Calculations on aqueous-phase H<sub>3</sub>PO<sub>4</sub> attack cleaving the Hf–N linkage of the Hf(OH)<sub>3</sub>-NHHf(OH)<sub>3</sub> cluster representing an oxidized hafnium nitride surface (microsolvated by 3 extra waters, 1 mol/L etchant, metal binds the entering ligand first) with ωB97M-V/C-PCM//B3LYP-D4 (remark: this method missed its lab check; includes the metal's uptake of water; the metal may hold too few waters; forms with a further bridge, which can be much lower, were left out) yield a Gibbs energy of the reactant complex relative to the separated reactants (25 °C) of -138.1 kJ/mol, a Gibbs energy of the first transition state relative to the separated reactants (Hf-O forms, 25 °C) of -133.0 kJ/mol, a Gibbs energy of the intermediate relative to the separated reactants (with the bond whole and a new group other than water on the metal, 25 °C) of -213.4 kJ/mol and a Gibbs energy of the product complex relative to the separated reactants (25 °C) of -265.2 kJ/mol.

With PBE0-D3(BJ)/SMD//B3LYP-D4, we obtain for the H<sub>3</sub>O⁺-assisted cleavage of the Si–N bond of Si(NH<sub>2</sub>)<sub>3</sub>-NH<sub>2</sub> (a Si3N4 model cluster) by H<sub>3</sub>PO<sub>4</sub> in water (3 additional explicit water molecules, 1 M preassociated etchant, associative pathway) (remark: this method missed its lab check) a Gibbs energy of the reactant complex relative to the separated reactants (25 °C) of -63.2 kJ/mol, a Gibbs energy of the first transition state relative to the separated reactants (Si-O forms, 25 °C) of -41.7 kJ/mol, a Gibbs energy of the first intermediate relative to the separated reactants (adduct, 25 °C) of -77.9 kJ/mol, a Gibbs energy of the second intermediate relative to the separated reactants (adduct, 25 °C) of -64.7 kJ/mol, a Gibbs energy of the second transition state relative to the separated reactants (4 H transfers, 25 °C) of -67.1 kJ/mol and a Gibbs energy of the third intermediate relative to the separated reactants (adduct, 25 °C) of -139.0 kJ/mol.

Calculations on the silicon nitride wet-etch step in which water, aided by H<sub>3</sub>PO<sub>4</sub>, cleaves the Si-N bond of the model cluster SiF<sub>3</sub>-N(SiH<sub>3</sub>)<sub>2</sub> in aqueous solution (3 extra explicit H2O, [etchant] = 1 M, associative pathway) with PBE0-D3(BJ)/SMD//B3LYP-D4 (remark: this method missed its lab check) yield a Gibbs energy of the reactant complex relative to the separated reactants (25 °C) of 25.6 kJ/mol, a Gibbs energy of the first transition state relative to the separated reactants (Si-O forms, 25 °C) of 40.4 kJ/mol, a Gibbs energy of the first intermediate relative to the separated reactants (adduct, 25 °C) of 16.5 kJ/mol, a Gibbs energy of the second intermediate relative to the separated reactants (adduct, 25 °C) of 29.6 kJ/mol, a Gibbs energy of the third transition state relative to the separated reactants (H transfer, 25 °C) of 34.8 kJ/mol and a Gibbs energy of the third intermediate relative to the separated reactants (adduct, 25 °C) of 10.1 kJ/mol.

With r2SCAN-D4/SMD//B3LYP-D4, we obtain for the aqueous cleavage of the Si-N bond of Si(NHSiH3)(NH2)2-NH2 (a cluster model of silicon nitride) by HF with H3O⁺ (3 further explicit waters, etchant at 1 mol/L, its parts already together, associative path) (remark: this method missed its lab check) a Gibbs energy of the reactant complex relative to the separated reactants (25 °C) of -39.0 kJ/mol, a Gibbs energy of the first transition state relative to the separated reactants (Si-O forms, 25 °C) of -23.5 kJ/mol, a Gibbs energy of the first intermediate relative to the separated reactants (adduct, 25 °C) of -57.1 kJ/mol, a Gibbs energy of the second intermediate relative to the separated reactants (adduct, 25 °C) of -82.7 kJ/mol, a Gibbs energy of the third transition state relative to the separated reactants (2 H transfers, 25 °C) of -78.2 kJ/mol and a Gibbs energy of the third intermediate relative to the separated reactants (adduct, 25 °C) of -105.5 kJ/mol.

Calculations on the aqueous cleavage of the Si-O bond of Si(SiH3)3-OH (a cluster model of silicon) by H3PO4 (3 further explicit waters, etchant at 1 mol/L, direct path with no adduct) with LC-ωPBE-D3(BJ)/SMD//B3LYP-D4 (remark: this method missed its lab check) yield a Gibbs energy of the reactant complex relative to the separated reactants (25 °C) of 18.8 kJ/mol, a Gibbs energy of the transition state relative to the separated reactants (Si-O forms, Si-O breaks and H transfer, 25 °C) of 53.8 kJ/mol and a Gibbs energy of the product complex relative to the separated reactants (25 °C) of 3.1 kJ/mol.

Calculations on Ge-Ge bond oxidation by HO<sub>2</sub>⁻ in water (Ge cluster model Ge(GeH<sub>3</sub>)F<sub>2</sub>-GeH<sub>3</sub>) (explicit solvation by 3 extra waters, 1 molar etchant, oxidation in more than one elementary step) with ωB97M-V/C-PCM//B3LYP-D4 (remark: this method missed its lab check) yield a Gibbs energy of the reactant complex relative to the separated reactants (25 °C) of 7.1 kJ/mol, a Gibbs energy of the intermediate relative to the separated reactants (adduct, 25 °C) of -40.5 kJ/mol and a Gibbs energy of the product complex relative to the separated reactants (25 °C) of -431.2 kJ/mol.

Calculations on HF-induced Si-Cl cleavage in SiH(SiH<sub>3</sub>)<sub>2</sub>-Cl (halogen-etched Si cluster model, aqueous) (3 extra explicit H2O, [etchant] = 1 M, associative pathway) with ωB97M-V/C-PCM//B3LYP-D4 (remark: this method missed its lab check) yield a Gibbs energy of the reactant complex relative to the separated reactants (25 °C) of 28.3 kJ/mol, a Gibbs energy of the first transition state relative to the separated reactants (Si-F forms and 2 H transfers, 25 °C) of 36.8 kJ/mol, a Gibbs energy of the intermediate relative to the separated reactants (adduct, 25 °C) of 12.4 kJ/mol and a Gibbs energy of the product complex relative to the separated reactants (25 °C) of 2.6 kJ/mol.

Calculations on the aqueous cleavage of the As-O bond of As(OH)2-OAs(OH)2 (a cluster model of the native oxide of a III-V compound of As) by H3PO4 (3 further explicit waters, etchant at 1 mol/L, direct path with no adduct) with ωB97M-V/SMD//B3LYP-D4 (remark: this method missed its lab check) yield a Gibbs energy of the reactant complex relative to the separated reactants (25 °C) of 34.8 kJ/mol, a Gibbs energy of the transition state relative to the separated reactants (As-O forms and As-O breaks, 25 °C) of 59.5 kJ/mol and a Gibbs energy of the product complex relative to the separated reactants (25 °C) of 16.1 kJ/mol.

Calculations on Si–O bond cleavage in Si(NHSiH<sub>3</sub>)(OSiH<sub>3</sub>)(OH)-OSiH<sub>3</sub> (silicon oxynitride cluster model) via acid hydrolysis with H<sub>3</sub>O⁺ in water (3 extra explicit H2O, [etchant] = 1 M, associative pathway) with ωB97M-V/C-PCM//B3LYP-D4 (remark: this method missed its lab check) yield a Gibbs energy of the reactant complex relative to the separated reactants (25 °C) of 24.9 kJ/mol, a Gibbs energy of the first transition state relative to the separated reactants (Si-O forms, 25 °C) of 43.0 kJ/mol, a Gibbs energy of the first intermediate relative to the separated reactants (adduct, 25 °C) of 31.4 kJ/mol, a Gibbs energy of the second intermediate relative to the separated reactants (adduct, 25 °C) of 51.0 kJ/mol, a Gibbs energy of the third transition state relative to the separated reactants (H transfer, 25 °C) of 51.9 kJ/mol and a Gibbs energy of the third intermediate relative to the separated reactants (adduct, 25 °C) of 41.4 kJ/mol.

With ωB97M-V/SMD//B3LYP-D4, we obtain for the aqueous cleavage of the Sn-O bond of Sn(OH)3-OSn(OH)3 (a cluster model of SnO2) by water (2 further explicit waters, in pure water, hydrolysis) (remark: this method missed its lab check; includes the metal's uptake of water; the metal may hold too few waters; forms with a further bridge, which can be much lower, were left out) a Gibbs energy of the reactant complex relative to the separated reactants (25 °C) of -73.4 kJ/mol and a Gibbs energy of the product complex relative to the separated reactants (25 °C) of -30.9 kJ/mol.

With ωB97M-V/C-PCM//B3LYP-D4, we obtain for H<sub>2</sub>O<sub>2</sub>-mediated oxidation of the SiGe model compound SiH(GeH<sub>3</sub>)F–H at the Si–H bond in water (explicit solvation by 3 extra waters, 1 molar etchant, oxidation in more than one elementary step) (remark: this method missed its lab check) a Gibbs energy of the reactant complex relative to the separated reactants (25 °C) of 24.7 kJ/mol, a Gibbs energy of the intermediate relative to the separated reactants (adduct, 25 °C) of 51.3 kJ/mol, a Gibbs energy of the second transition state relative to the separated reactants (H-O forms, Si-H breaks and O-O breaks, 25 °C) of 105.7 kJ/mol and a Gibbs energy of the product complex relative to the separated reactants (25 °C) of -423.6 kJ/mol.

With r2SCAN-D4/SMD//B3LYP-D4, we obtain for the F⁻-induced scission of the Ti–O bond of Ti(OH)<sub>3</sub>-OSi(OH)<sub>3</sub> (a model cluster for Ti silicate) in water (microsolvated by 3 extra waters, 1 mol/L etchant, metal binds the entering ligand first) (remark: this method missed its lab check; includes the metal's uptake of water; the metal may hold too few waters; forms with a further bridge, which can be much lower, were left out) a Gibbs energy of the reactant complex relative to the separated reactants (25 °C) of -16.0 kJ/mol, a Gibbs energy of the first transition state relative to the separated reactants (Ti-F forms, 25 °C) of -0.8 kJ/mol, a Gibbs energy of the first intermediate relative to the separated reactants (with the bond whole and a new group other than water on the metal, 25 °C) of -36.1 kJ/mol, a Gibbs energy of the second transition state relative to the separated reactants (2 H transfers, 25 °C) of 2.2 kJ/mol, a Gibbs energy of the second intermediate relative to the separated reactants (with the bond whole and a new group other than water on the metal, 25 °C) of -8.7 kJ/mol and a Gibbs energy of the third transition state relative to the separated reactants (Ti-O breaks, 25 °C) of -1.3 kJ/mol.

With ωB97M-V/C-PCM//B3LYP-D4, we obtain for the aqueous cleavage of the Ge-H bond of GeH(GeH3)2-H (a cluster model of germanium) by water (helped by NH3) (3 additional explicit water molecules, 1 M etchant, direct pathway without adduct formation) (remark: this method missed its lab check) a Gibbs energy of the reactant complex relative to the separated reactants (25 °C) of 42.7 kJ/mol, a Gibbs energy of the transition state relative to the separated reactants (Ge-O forms, Ge-H breaks and H transfer, 25 °C) of 151.1 kJ/mol and a Gibbs energy of the product complex relative to the separated reactants (25 °C) of 31.9 kJ/mol.

Calculations on OH⁻-mediated Si–O bond scission in the SiO<sub>2</sub> model cluster Si(OH)<sub>2</sub>F-OSi(OH)<sub>3</sub> in water (6 extra explicit H2O, [etchant] = 1 M, associative pathway) with PBE0-D3(BJ)/SMD//B3LYP-D4 (remark: this method missed its lab check) yield a Gibbs energy of the reactant complex relative to the separated reactants (25 °C) of -47.4 kJ/mol, a Gibbs energy of the first transition state relative to the separated reactants (Si-O forms and H transfer, 25 °C) of -19.8 kJ/mol, a Gibbs energy of the intermediate relative to the separated reactants (adduct, 25 °C) of -38.8 kJ/mol, a Gibbs energy of the second transition state relative to the separated reactants (Si-O breaks, 25 °C) of 2.1 kJ/mol and a Gibbs energy of the product complex relative to the separated reactants (25 °C) of -41.3 kJ/mol.

With r2SCAN-D4/SMD//B3LYP-D4, we obtain for HF<sub>2</sub>⁻-induced rupture of the Si–Cl bond of Si(OH)<sub>3</sub>-Cl in aqueous media (3 extra explicit H2O, [etchant] = 1 M, associative pathway) (remark: this method missed its lab check) a Gibbs energy of the reactant complex relative to the separated reactants (25 °C) of -3.9 kJ/mol, a Gibbs energy of the first transition state relative to the separated reactants (Si-F forms and H transfer, 25 °C) of 24.1 kJ/mol, a Gibbs energy of the intermediate relative to the separated reactants (adduct, 25 °C) of -8.6 kJ/mol, a Gibbs energy of the second transition state relative to the separated reactants (Si-Cl breaks, 25 °C) of -4.8 kJ/mol and a Gibbs energy of the product complex relative to the separated reactants (25 °C) of -74.8 kJ/mol.

With ωB97M-V/C-PCM//B3LYP-D4, we obtain for the aqueous cleavage of the Si-N bond of Si(NH2)-NH at a corner of the cage Si4(NH)6, whose other corners bear H (a cluster model of silicon nitride) by HF (3 further explicit waters, etchant at 1 mol/L, direct path with no adduct) (remark: this method missed its lab check) a Gibbs energy of the reactant complex relative to the separated reactants (25 °C) of 12.0 kJ/mol, a Gibbs energy of the transition state relative to the separated reactants (Si-F forms and Si-N breaks, 25 °C) of 29.3 kJ/mol and a Gibbs energy of the product complex relative to the separated reactants (25 °C) of -101.6 kJ/mol.